First-principles data

r²SCAN+rVV10 predicts that gray As (R-3m) (at 2 GPa, started as R-3m) (remark: doubtful: it includes the strain energy of another functional's geometry) has a relative enthalpy ΔH vs. the Cmce polymorph of -36.23 meV/atom.